Calculated properties

compound & case & functional & remark & result \\
\hline
the reaction H2* → 2 H* on Mo(321) precovered with 3.6 N(CH3)2 per nm² & 1.11 nm² cell & RPBE//rev-vdW-DF2 & - & Ea of the reverse step, with the products adsorbed apart as the reference 1.35 eV; Ea,app (from the gas-phase reactant) 0.00 eV; ΔΔE_TS (covered − clean, each vs. gas phase) 0.24 eV \\
the reaction SiH2I2* → SiHI2* + H* on Ni/Si-terminated NiSi(111) precovered with 8.6 CO per nm² & 1.16 nm² cell & rev-vdW-DF2 & this method missed its lab check on clean surfaces' barriers; the surface itself rearranges; the layer rearranges into a higher form than its reference, and a lower one may exist; the barrier may be too low, as DFT didn't follow the whole path & Ea of the reverse step, with the products adsorbed apart as the reference 1.51 eV; Ea,app (from the gas-phase reactant) 1.45 eV \\
the reaction Si2H6* → SiH3SiH2* + H* on Ni-terminated δ-Ni2Si(100) (axes b < a < c) precovered with 2.9 CH2CHCH2 per nm² & 1.05 nm² cell & RPBE//rev-vdW-DF2 & the layer rearranges into a higher form than its reference, and a lower one may exist; an adsorbate has partly split & Ea of the reverse step, with the products adsorbed apart as the reference 0.18 eV \\
cleavage reaction N2H4(a) → 2 NH2(a) on the C2H5-covered Ru(0001) facet (5.9 C2H5 per square nanometre) & 1.02 nm² of surface per periodic cell & RPBE//rev-vdW-DF2 & - & Ea of the reverse step, with the products adsorbed apart as the reference 1.59 eV; ΔΔE_TS (covered − clean, each vs. gas phase) 1.50 eV \\
CH3CH2I* → CH2CH2I* + H* step on the (111) facet of Rh precovered with 1.3 hfac per nm² & 1.57 nm² cell, hfac: hexafluoroacetylacetonate & r2SCAN+rVV10//rev-vdW-DF2 & the same calculation in rev-vdW-DF2 missed its lab check on clean surfaces' barriers; an adsorbed state may be short-lived; the slab's lower magnetic state isn't used; further bonds break past the saddle & Ea of the reverse step, with the products adsorbed apart as the reference 0.66 eV \\